| Compound | System | Functional | Remark | Result |
|---|---|---|---|---|
| clean TiN(100) surface | reaction MoO2Cl2 → MoO2Cl* + Cl* at a full inhibitor layer of trimethoxy(phenyl)silane (bound by SiPh(OMe)3 → SiC8H11O2* + CH3O*; 1.1 per nm²), less one molecule per cell,, simulation cell cross-section 1.78 nm² | r2SCAN+rVV10 | not checked against measurements | transition-state energy (relative to the separated reactants) -4.46 eV; activation barrier (from the adsorbed state) 0.64 eV; shift of the transition-state energy by the inhibitor (inhibited less uninhibited surface, each at its best site) -0.50 eV; reaction energy (from the separated reactants to the adsorbed products) -4.83 eV |
| amorphous Si3N4 with 4.3 NH2 and 4.3 NH per nm² | reaction N-H* + MoO2Cl2 → N-MoO2Cl* + HCl at a full inhibitor layer of butanoic acid (bound by nPrCOOH + NH2* → C4H7O2* + NH3; 4.3 per nm²), less one molecule per cell,, 1.16 nm² cell | HSE06-D3(BJ)//r2SCAN+rVV10 | not checked against measurements; its edge-sharing tetrahedra may be unusually reactive; one patch of a glass that a learned potential made; the slab has a lower form | transition-state energy (relative to the separated reactants) 0.47 eV; activation barrier (from the adsorbed state) 1.35 eV; reaction energy (from the separated reactants to the adsorbed products) 0.15 eV; reaction energy (from the separated reactants to the separated products) 0.36 eV |
| bare W(110) | reaction [C5H4N]* + Hf(OtBu)4 → OtBu* + [C5H4N]Hf(OtBu)3* (Hf(OtBu)4 = tetrakis(tert-butoxo)hafnium) at a full inhibitor layer of pyridine (bound by pyridine → C5H4N* + ½ H2; 4.7 per nm²), less one molecule per cell,, 1.48 nm² cell | r2SCAN+rVV10 | not checked against measurements; from a constrained structure, not a true saddle | transition-state energy (relative to the separated reactants) 2.54 eV; activation barrier (from the adsorbed state) 3.94 eV |
| amorphous Al2O3 with 7.2×10¹⁴ OH/cm² | reaction [C4H12NSi]* + Mo(CO)6 → [C4H12NSi]Mo(CO)5* + CO at a full inhibitor layer of bis(dimethylamino)dimethylsilane (bound by SiMe2(NMe2)2 + H* → SiC4H12N* + C2H7N; 1.8 per nm²), simulation cell cross-section 1.11 nm² | HSE06-D3(BJ)//r2SCAN+rVV10 | not checked against measurements; an unconfirmed saddle; one patch of a glass that a learned potential made; the slab has a lower form | transition-state energy (relative to the separated reactants) 1.37 eV; activation barrier (from the adsorbed state) 1.95 eV |